Al(iPr-amd)I adsorbed on Al/Ni-terminated NiAl(110), iPr-amd: N,N'-diisopropylacetamidinate / rev-vdW-DF2 (remark: a bond is so stretched that an adsorbate may be little more than its pieces; some starts fell apart, so it may be short-lived) / nearest-neighbour Al_ads–Ni_surf distance 2.30 angstrom / shortest Al(adsorbate)–Al(surface) bond length 2.91 angstrom / nearest-neighbour I_ads–Ni_surf distance 2.70 angstrom / nearest-neighbour I_ads–Al_surf distance 2.97 angstrom / length of the Al–C bond in the adsorbed state 2.35 angstrom / d_max(C-C) within the adsorbate 1.53 angstrom